* monoclinic Tl16AlGa (space group C2/m): SOGGA (remark: doubtful: it includes the strain energy of another functional's geometry) enthalpy of mixing ΔH_mix from the I4/mmm end members Tl8Al and Tl8Ga 0.006 meV per atom